DFT results

Within rev-vdW-DF2//r2SCAN+rVV10, the removal of one surface atom as GeHF(g) on Ge(110) terminated with 1 ML H (one per top Ge atom) and loaded with 0.7 HF/nm² (1.36 nm^2 surface supercell) (remark: not checked against measurements; a rebuilt layer, which a real surface needn't reach; an upper bound) is found to have a removal energy (at the easiest site found, with any ligands taken from the surface) of 2.79 eV.